## CoMnO2 (I-42d)
r2SCAN+U results
energy of formation: -1.59 eV/atom

## RbTaS3 (Pna21)
r2SCAN+rVV10 results
energy of formation: -1.32 eV/atom

## B8CrMo (P2/m)
r2SCAN results
energy of formation: -0.20 eV/atom

## B4Ir4La (P42/n)
PBE results
energy of formation: -0.57 eV/atom